Calculated properties

- AlCdPd2Sr in #119: PBEsol C33 119.1 GPa, C44 24.50 GPa, Hill-averaged Poisson ratio 0.379, longitudinal sound speed in the polycrystalline material 3.895 km s⁻¹, polycrystalline transverse sound velocity 1.718 km s⁻¹, θ_D from elastic constants 209.3 K
- AlAu6Pd in #139: PBEsol C33 198.1 GPa, C44 42.41 GPa, Hill-averaged Poisson ratio 0.406, longitudinal sound speed in the polycrystalline material 3.616 km s⁻¹, polycrystalline transverse sound velocity 1.441 km s⁻¹, θ_D from elastic constants 191.5 K
- AsLa4Te7 in #115: r²SCAN C33 96.05 GPa, C44 27.87 GPa, Hill-averaged Poisson ratio 0.282, longitudinal sound speed in the polycrystalline material 3.806 km s⁻¹, polycrystalline transverse sound velocity 2.097 km s⁻¹, θ_D from elastic constants 220.6 K
- Ba2CaS3 in #164: WC C33 82.37 GPa, C44 38.80 GPa, Hill-averaged Poisson ratio 0.260, longitudinal sound speed in the polycrystalline material 4.724 km s⁻¹, polycrystalline transverse sound velocity 2.692 km s⁻¹, θ_D from elastic constants 291.2 K
- Ag2InSc3 in #123: PBEsol C33 104.0 GPa, C44 56.64 GPa, Hill-averaged Poisson ratio 0.318, longitudinal sound speed in the polycrystalline material 4.559 km s⁻¹, polycrystalline transverse sound velocity 2.353 km s⁻¹, θ_D from elastic constants 288.2 K
- Al6MnSi2 in #189: HSE06 C33 139.2 GPa, C44 72.63 GPa, Hill-averaged Poisson ratio 0.249, longitudinal sound speed in the polycrystalline material 7.622 km s⁻¹, polycrystalline transverse sound velocity 4.404 km s⁻¹, θ_D from elastic constants 588.3 K
- InLuO3 in #161, lattice parameters set to LuBiO3 values: PBEsol C33 139.4 GPa, C44 44.93 GPa, Hill-averaged Poisson ratio 0.247, longitudinal sound speed in the polycrystalline material 4.451 km s⁻¹, polycrystalline transverse sound velocity 2.581 km s⁻¹, θ_D from elastic constants 347.0 K
- Ti2TaNbCo2Al10 in I4/mmm: r²SCAN C33 246.6 GPa, C44 107.1 GPa, Hill-averaged Poisson ratio 0.236, longitudinal sound speed in the polycrystalline material 7.002 km s⁻¹, polycrystalline transverse sound velocity 4.115 km s⁻¹, θ_D from elastic constants 551.5 K